Computed values

orthorhombic O3SeZn [No. 61]; r2SCAN0; formation enthalpy: -1.2 eV/atom; vs measured: O3SeZn (phase not stated): formation enthalpy = -155.9 kcal/mol, or -1.352 eV/atom (298 K)
tetragonal Mn3O4 [No. 141], geometry optimized at the r²SCAN+U level; HISS; computed bandgap: 3.6 eV